Formula & System & Method & Remark & Result \\
\hline
amorphous HfO2 with 6.7 OH per nm² & reaction O-H* + HfCp2Cl2 → O-Hf(C5H5)Cl2* + CpH (HfCp2Cl2 = dichlorobis(cyclopentadienyl)hafnium) at a full inhibitor layer of (dimethylamino)trimethylsilane (bound by SiMe3(NMe2) + H* → SiC3H9* + C2H7N; 2.5 per nm²), 1.19 nm² cell, gas at 10 Pa & transition-state theory on optB88-vdW//r2SCAN+rVV10 & not checked against measurements; from a constrained structure, not a true saddle; one patch of a glass that a learned potential made; with estimated vibrations & base-10 logarithm of the unimolecular rate constant from the adsorbed state in s⁻¹ at 250 °C -15.2 \\
gaseous Zn(OPh) & name: (phenoxo)zinc & ωB97M-V//ωB97X-D3(BJ) & not checked against measurements & AEA 2.29 eV \\